r²SCAN run on Si DB (O_3 back-bonds) with added F, SiO₂/Si(001) interface model 2, depth in a-SiO₂ = 2.6 Å, relative to interface 1 (remark: one site in one model; the site was built around H, so may be tight; a lower structure may be missing; not checked against measurements) finished: passivation reaction energy (negative if exothermic) exchanging atoms with F2 molecules (Fermi level at mid-gap of Si) = -6.26 eV, passivation reaction energy (negative if exothermic) from HF, releasing 1/2 H2 (Fermi level at mid-gap of Si) = -3.44 eV
rev-vdW-DF2//r2SCAN+rVV10 run on (110) MgF₂, ligand transfer F* + HBr → Br* + HF, which hands Br to a top Mg atom (originally bonded to 5 F), 1.58 nm² slab cell (remark: r2SCAN+rVV10 missed its lab check on barriers; no saddle was found; the ligand ends on another atom) finished: activation barrier (from the adsorbed state) = 1.20 eV
r2SCAN+rVV10 run on SiO₂(101) surface (α-cristobalite) bearing 4.9 OH/nm² as single silanols, reaction O-Cu(dmap)* + H2 → O-CuH* + Hdmap (co-reactant's ligand exchange; following O-H* + Cu(dmap)2 → O-Cu(dmap)* + Hdmap; the grafted Cu is bonded to one O and one OH of the surface; dmap = 1-dimethylamino-2-propoxo), in-plane supercell area 1.63 nm² (remark: the reference surface relaxed to a lower form) finished: Bader charge of the reacting Cu atom at the transition state = 1.03 e, Bader charge of the reacting O atom at the transition state = -1.09 e, Bader charge of the reacting N atom at the transition state = -1.05 e
RPBE on rescaled r2SCAN geometries run on Mo (Im3̄m, #229), substitutional-interstitial Cl-H pair (Cl on the Mo site), 108-atom host supercell (remark: not checked against measurements; only an order of magnitude, with no vibrational entropy) finished: log10 of the equilibrium pairing constant (the pairs' concentration over the product of the lone atoms', all per host atom, in dilute solution at 100 °C) = 7.4, log10 of the equilibrium pairing constant (the pairs' concentration over the product of the lone atoms', all per host atom, in dilute solution at 400 °C) = 4.0
DFT-LDA run on Zn-Hf co-doped wurtzite AlN with 8.33% Zn and 8.33% Hf on the cation sites, -1% biaxially strained (0001) film, disorder represented by a single Al₄₀Zn₄Hf₄N₄₈ SQS, concerted polarization flip through the flat-layered hexagonal structure (remark: the same calculation in r2SCAN+rVV10 missed its lab check; real films switch at far lower fields) finished: intrinsic coercive field from the path's steepest slope (forward) = 33.8 MV/cm, intrinsic coercive field from the path's steepest slope (backward) = 33.8 MV/cm
HSE run on beta-Ga₂O₃ (C2/m, #12), substitutional S impurity at the O site, charge +3, spin 1/2, on the O site with 3 Ga at a mean 1.91 Å, about C1 symmetry, nucleus: O with 1 S at 1.58 Å and 1 Ga at 2.02 Å, 1.58 Å from the atom with the most spin (remark: this charge is never the stable one) finished: principal ¹⁷O hyperfine value (smallest in size) = 11.3 MHz, principal ¹⁷O hyperfine value (middle in size) = 12.4 MHz, principal ¹⁷O hyperfine value (largest in size) = -81.2 MHz, core-polarization part of the isotropic ¹⁷O hyperfine coupling = 25.9 MHz
r2SCAN ΔSCF on r2SCAN+rVV10 geometries run on bare GaN(10-10), surface Ga atom (bonded to 3 N, and to N of the adsorbate; 0.1 Å below the adsorbate-free surface's top heavy atom) beside reacted NF3 (split into N2 (with N from the slab, on Ga) and 3 × F (on Ga)), coverage 1.01 per nm² (remark: its lab check passed, but had no case like this; its calibration, in a metal, may not carry over; other products may be lower) finished: core-level Ga 2p3/2 binding energy (from the vacuum level of the adsorbate-free surface, calibrated to one measured line) = 1122.75 eV
r²SCAN run on Bi_Zr in a-Zr₄₁Si₁₁N₄₈, site average (remark: not checked against measurements; a learned potential made the glass; some hops end in hardly any well; other atoms move most in some hops; sites were chosen for an easy hop of the host's atom) finished: barrier to hop into a neighbouring Zr vacancy = 0.89 eV
optB88-vdW//rev-vdW-DF2 run on the reaction AlI3* → AlI2* + I* on Al/Ni-terminated NiAl(110) precovered with 7.5 Cl per nm², 0.94 nm² cell (remark: the same calculation in rev-vdW-DF2 missed its lab check on clean surfaces' barriers; the saddle has no imaginary mode on a rigid slab; any barrier to entering the layer is left out) finished: energy of the transition state relative to the gas-phase reactant = -0.86 eV
HSE run on V_Ga near the interface of HfO₂ with the (110) face of GaAs, IF 2, lower (110) GaAs face against HfO₂, depth 1.1 Å in GaAs, NN: 3 As, 1 O (remark: one site in one model; a metastable level; includes a wider rearrangement of the stack; not converged with the cell's size; this method missed its lab check) finished: transition level above valence band of GaAs (-2/-3) = 0.33 eV, transition level below conduction band of GaAs (-2/-3) = 0.92 eV, transition level above valence band of amorphous HfO2 (-2/-3) = 3.44 eV, transition level below conduction band of amorphous HfO2 (-2/-3) = 2.11 eV
r2SCAN+rVV10 run on AlN(10-10), with one NH2 on each top Al and one H on each top N, band of the antisymmetric N-H stretch of NH2 bonded to Hf (2 modes per cell) at the reacting site after the step N-H* + N-Hf(NH2)3* → (N)2Hf(NH2)2* + NH3 (earlier: HfCl4 binds at N-H and loses Cl as HCl, then NH3 replaces the grafted group's Cl with NH2, releasing HCl (three times)), 0.9 nm² cell (remark: the product may have lower forms) finished: harmonic wavenumber (intensity-weighted mean) = 3562 cm-1, anharmonic wavenumber (Morse estimate) = 3403 cm-1, harmonic wavenumber with D in place of H = 2623 cm-1
r²SCAN run on Al-doped monoclinic HfO₂ (P21/c) with Al on 12.5% of cation sites and charge-compensating vacancies on 3.12% of O sites, +2% biaxial strain relative to the polar phase's (111) plane, lowest-energy orientation for this phase, one Hf₂₈Al₄O₆₂ SQS cell (remark: not checked against measurements; the monoclinic phase is strongly distorted) finished: calculated band gap (counting any defect levels) = 4.42 eV
r2SCAN ΔSCF on HSE06 geometries run on a-Al₂O₃/a-InGa₃Zn₂O₈ stack, O atom (bonded to 2 Ga at 1.79 to 1.93 Å and 1 In at 2.15 Å; 4.6 Å from the defect's centre; 4.6 Å into the amorphous InGa3Zn2O8 from the interface) at an O vacancy (charge 0; 6.5 Å into the amorphous InGa3Zn2O8 from the interface) in a stack (remark: atoms' shifts narrowly missed their lab check; one small model of the interface; not converged with the cell's size) finished: core-level O 1s binding-energy shift (relative to the same atom without the defect) = -0.14 eV
a mean-field microkinetic model on rev-vdW-DF2 (worse than guessing on published processes) run on ABC-type thermal Ir ALD on Ir(111) (A = Ir(cod)Cp, B = O₂, C = H₂), doses: 10 Pa for 2 s then 100 Pa for 10 s then 100 Pa for 10 s, with 5 s purges, cod: 1,5-cyclooctadiene (remark: this model missed its lab check; the model has no sink for the precursor's carbon, so any that stays limits growth; no growth of Ir; that may be false, as this functional puts deposition too far uphill) finished: net Ir growth per cycle (100 °C) = 0.00 atoms/nm², net Ir growth per cycle (200 °C) = 0.00 atoms/nm²
HSE06 on r2SCAN geometries run on amorphous 1:2:1 indium-gallium-zinc oxide, O atom (bonded to 2 In and 1 Ga; 2.50 Å from the defect) at interstitial H (charge +1; as a hydroxyl; nearest metals Zn at 2.3 Å, In at 2.4 Å, Ga at 2.6 Å, In at 2.6 Å and Ga at 2.8 Å) (remark: such values missed their lab check; a learned potential made the glass) finished: quadrupole coupling C_Q of ¹⁷O = 5.90 MHz
DD-r2SCAN run on 4H-SiC, vacancy on the Si sublattice next to a substitutional Ga impurity at the Si site, both defect sites at hexagonal (h) Si positions, net magnetization 2 μB in charge state -1 and 3 μB in charge state -2 (remark: the same atoms are lower as another defect; the spin is unsure; may be a broken-symmetry spin state; the pair isn't bound at some charges; such barriers missed their lab check, and real ones can be far lower) finished: classical capture barrier from the configuration-coordinate curves (electron capture at charge -1) = 1.98 eV, Marcus capture barrier (electron capture at charge -1) = 1.86 eV
r2SCAN-D4//ωB97X-D3(BJ) run on insertion CuI(g) + SiF₂(g) → Cu(SiF₂I)(g) (remark: the same calculation in ωB97M-V missed its lab check on transition metals' reaction enthalpies; a species has a lower, rearranged form) finished: reaction enthalpy at 298 K = -146.4 kJ/mol
HSE run on N substituting for O near the a-Al₂O₃/a-InGaZn₄O₇ interface, z = 5.2 Å into a-Al₂O₃ (z = 0 at interface 1), bonding neighbors: 3 Al (remark: one site in one model) finished: net spin moment (charge state +1) = 0.00 μB, length of the N atom's shortest bond, to O (charge state +1) = 1.540 Å, intrinsic atomic orbital (IAO) charge of the N atom (charge state +1) = -0.67 e
ωB97M-V/SMD//B3LYP-D4 with 12 explicit outer waters and a learned potential's vibrations run on aqueous conversion of [Cu(C9H6NO)(H2O)] (T-shaped, singlet, ligand bound by 1 phenolic O and 1 ring N) to [Cu(C9H7NO)(OH)] (T-shaped, singlet, ligand bound by 1 phenolic OH and 1 ring N, protonated at coordinated phenolic O), balanced by liquid water; ligand, in any protonation state: 8-hydroxyquinolinate (remark: not checked against measurements; unsure by about 10 kJ/mol) finished: standard Gibbs energy change at 25 °C = 23.0 kJ/mol
transition-state theory on ωB97M-V//r2SCAN+rVV10 run on GaAs(110), with one OH on each top Ga and one H on each top As, reaction O-H* + Ti(NMe2)4 → O-Ti(NMe2)3* + HNMe2 (first ligand exchange), 1.35 nm² cell (remark: r2SCAN+rVV10 missed its lab check on barriers) finished: log10 of the rate constant of crossing the barrier in s⁻¹ (from the adsorbed state, 100 °C) = 8.3, log10 of the rate constant of crossing the barrier in s⁻¹ (from the adsorbed state, 200 °C) = 9.2, log10 of the rate constant of crossing the barrier in s⁻¹ (from the adsorbed state, 300 °C) = 9.7, log10 of the rate constant of crossing the barrier in s⁻¹ (from the adsorbed state, 400 °C) = 10.1
optB88-vdW on rev-vdW-DF2 geometries run on bare (0001)-oriented cobalt surface, ordered monolayer of the carboxylic acid C12H22O2 (R-COOH → RCOO* + ½ H2, R = undec-10-enyl), Γ = 4.76 molecules nm⁻², 1/cell (remark: not checked against measurements; noisy by about 0.05 eV) finished: work function of the uncoated surface = 5.24 eV
RPBE//r2SCAN+rVV10 run on Ge(100)-(2×1) surface with every surface dimer terminated by one H per atom, etch step (*Ge)2(*GeH)GeF + F(g) → (*Ge)(*GeH)GeF2 + *Ge• (F• breaking the Ge-Ge back bond), 1.28 nm² slab cell (remark: not checked against measurements; its electronic state is in doubt) finished: reaction energy (from the separated reactants to the product, at the best site found) = -2.99 eV
r²SCAN run on bixbyite In₂O₃, O self-interstitial next to a substitutional Mo impurity at the In site, charge 0, C1 symmetry, local vibrational mode: the 3rd highest of 6, mostly of atoms other than the defect's O (remark: its lab check passed, but had no case like this) finished: harmonic wavenumber = 683 cm-1, harmonic wavenumber (¹⁸O in place of ¹⁶O at the defect's O) = 680 cm-1
r2SCAN+rVV10 with PBEsol's Born charges and ε∞ run on perovskite-phase BaZrO₃ with Ge occupying 1 of the Zr sites in 8 formula units, stress-free, space group Pm-3m, pseudocubic axes a ≤ b ≤ c, single domain at 0 K and fixed strain (remark: this method missed its lab check; its symmetry isn't settled) finished: lowest principal static permittivity = 47.9, middle principal static permittivity = 47.9, highest principal static permittivity = 47.9
r²SCAN run on Ga-Zn-O in the amorphous phase (Ga:Zn at. ratio 5:1), Ga atom (bonded to 4 O; 3.02 Å from the defect) at interstitial H (charge -1; as a hydroxyl; nearest metals Ga at 2.4 Å, Ga at 2.5 Å, Zn at 2.8 Å, Ga at 2.9 Å and Ga at 3.0 Å) (remark: not checked against measurements; a learned potential made the glass; metals trap two of the electrons; includes a lasting rearrangement of the glass; without the cell's charged background, about 0.2 eV higher per unit of positive charge; with the core hole its sign may differ) finished: initial-state Ga 1s binding-energy shift (relative to its element's mean in the defect-free film) = -0.07 eV, initial-state Ga 1s binding-energy shift (relative to the same atom without the defect) = 0.06 eV
HSE06 on r2SCAN geometries run on In-Ga-O in the amorphous phase (In:Ga at. ratio 1:1), Ga atom (bonded to 5 O; 3.52 Å from the defect) at an O vacancy holding one H (charge -1; as H on metal; the missing O was bonded to 2 In and 2 Ga; nearest metals Ga at 1.9 Å, In at 2.1 Å, In at 2.2 Å, Ga at 2.3 Å and Ga at 3.6 Å) (remark: such values missed their lab check; a learned potential made the glass; metals trap two of the electrons, and in HSE06 such forms are almost never as stable as charge +1) finished: quadrupole coupling C_Q of ⁷¹Ga = -17.1 MHz
HSE06 on r2SCAN geometries run on In-Ga-O in the amorphous phase (In:Ga at. ratio 2:1), O atom (bonded to 2 In and 1 Ga; 2.02 Å from the defect) at interstitial H (charge -1; as a hydroxyl; nearest metals In at 2.8 Å, In at 2.9 Å, Ga at 2.9 Å, In at 3.0 Å and In at 3.1 Å) (remark: such values missed their lab check; a learned potential made the glass; metals trap two of the electrons, and in HSE06 such forms are almost never as stable as charge +1; includes a lasting rearrangement of the glass) finished: quadrupole coupling C_Q of ¹⁷O = 4.27 MHz
r²SCAN run on Si dangling bond with one O and two C back-bonds close to the interface between a SiO₂ overlayer and 3C-SiC(001), 0.8 Å into the 3C-SiC from interface 1, total charge 0, reaction: Si• + H2O → Si-OH + H (remark: one path at one site in one model; the bonds that change differ from those named; a higher saddle may be missing; more than one step, with one saddle converged; the products have a lower arrangement; only H's modes are counted; not checked against measurements) finished: zero-point correction to the forward barrier (with hydrogen) = -0.240 eV, zero-point correction to the forward barrier (with deuterium) = -0.170 eV, zero-point correction to the reverse barrier (with hydrogen) = -0.024 eV, zero-point correction to the reverse barrier (with deuterium) = -0.017 eV, zero-point correction to the reaction energy (with hydrogen) = -0.216 eV, zero-point correction to the reaction energy (with deuterium) = -0.153 eV
r2SCAN ΔSCF run on W(110)/monoclinic HfO₂(010)/W(110) stack, O atom (bonded to 3 Hf at 2.07 to 2.16 Å; 4.0 Å from the defect's centre; 4.4 Å into the monoclinic HfO2(010) from the electrode's outer plane) at C on O's site (1.4 Å outside the electrode's outer plane) in a stack (remark: atoms' shifts narrowly missed their lab check; one small model of the interface; atoms move off their sites; the oxide's binding energies are probably too high) finished: core-level O 1s binding energy (from the Fermi level, calibrated to one measured line) = 530.84 eV
DD-RSH-CAM run on InAl3As4 (P-43m), P on In's site, an ordered alloy finished: distance from the P atom to its nearest neighbour, As (charge +2) = 2.38 Å, displacement of the P atom from the lattice site (charge +2) = 0.02 Å, distance from the P atom to its nearest neighbour, As (charge 0) = 2.51 Å, displacement of the P atom from the lattice site (charge 0) = 0.01 Å, distance from the P atom to its nearest neighbour, As (charge -1) = 2.40 Å, displacement of the P atom from the lattice site (charge -1) = 1.14 Å
LAK on r2SCAN geometries run on amorphous 5:1:6 indium-gallium-zinc oxide, nearest metal to an H on metal at an O vacancy holding one H (charge +1) (remark: such values missed their lab check, which had only other elements; a learned potential made the glass; some sites include a lasting rearrangement of the glass) finished: size of the quadrupole coupling C_Q of ¹¹⁵In (mean over 7 sites where that is In) = 277 MHz, size of the quadrupole coupling C_Q of ¹¹⁵In (lowest of 7 sites where that is In) = 138 MHz, size of the quadrupole coupling C_Q of ¹¹⁵In (highest of 7 sites where that is In) = 426 MHz, scatter (1σ) of the size of the quadrupole coupling C_Q of ¹¹⁵In (over 7 sites where that is In) = 101 MHz
LAK on r2SCAN geometries run on amorphous 1:3:2 indium-gallium-zinc oxide, O atom (bonded to 3 Ga; 2.24 Å from the defect) at interstitial H (charge -1; as a hydroxyl; nearest metals Zn at 2.7 Å, Ga at 2.7 Å, Ga at 2.9 Å, In at 2.9 Å and Ga at 3.2 Å) (remark: such values missed their lab check; a learned potential made the glass; metals trap two of the electrons, and in HSE06 such forms are almost never as stable as charge +1) finished: quadrupole coupling C_Q of ¹⁷O = -4.66 MHz